| Formula | Symmetry | Method | Result |
|---|---|---|---|
| B8N3P4As | Pmm2 | DFT-PBEsol | bulk modulus 204 GPa |
| VTaGe | P6̄2m | optPBE-vdW | volume 16 Å³/atom |